{"compound": "WMo4Si3", "space_group": "I4/mcm", "method": "DFT (r2SCAN)", "D_calc [g/cc]": 9.48, "energy relative to competing phases [meV atom⁻¹]": 4, "energy of cohesion [eV/atom]": 5.92, "DOS at E_F [per eV per atom]": 0.51}
{"compound": "orthorhombic WTa2Na2S6", "space_group": "#36", "method": "hybrid DFT (HSE06)", "calculated min. direct gap [eV]": 1.65}
{"compound": "monoclinic Ir3SrO6", "space_group": "#12", "method": "DFT (r2SCAN)", "shear modulus G [GPa]": 53, "tensile modulus [GPa]": 138}
{"compound": "rhombohedral Al16InNi31Hf15Sc", "space_group": "#160", "method": "a learned potential, on a structure that the potential relaxed and DFT didn't", "mean atomic volume of the structure optimised with a machine-learned potential and not with DFT [Å^3/atom]": 14.04, "MLFF formation energy E_form of the MLFF-optimised structure without DFT re-optimisation [eV/atom]": -0.607, "MLIP energy above competing phases (MLIP-relaxed structure, no DFT relaxation) [meV atom⁻¹]": 43}